First-principles data

Al_Hf–V_O complex at the 180° (100) domain wall in orthorhombic Pca2_1 HfO2, with the tetragonal pattern kept and the polar layers in register, charge +1, defect at (0, 0, 0) and (0.25, -0.25, -0.25) of the non-polar parent's cell, 3-fold O site, one defect per 51 Å² of wall
functional: r2SCAN+rVV10
remark: not checked against measurements; the wall slides freely from some places; the fixed cell favours places midway through a step; the wall is held partway through a step, so it depends on the defects' spacing; uncorrected for its images' field, which can attract the wall
binding energy to the wall (positive if they attract): 0.357 eV